Calculated properties

With HSE06 with spin–orbit coupling, we obtain for electrons in K4Be3O5 in C2/c a peak relaxation-time-normalized power factor at 300 K of 3.0 ×10¹⁰ W/(m K² s), a peak relaxation-time-normalized power factor at 600 K of 8.0 ×10¹⁰ W/(m K² s) and a peak relaxation-time-normalized power factor at 900 K of 15 ×10¹⁰ W/(m K² s).
With HSE06 with spin–orbit coupling, we obtain for electrons in Sn2Zn2Sb3As in C2, No. 5 a peak τ-scaled power factor σS²/τ at 300 K under the constraint abs(S) ≥ 100 μV K⁻¹ of 3.7 ×10¹⁰ W/(m K² s) and a peak τ-scaled power factor σS²/τ at 600 K under the constraint abs(S) ≥ 100 μV K⁻¹ of 13 ×10¹⁰ W/(m K² s).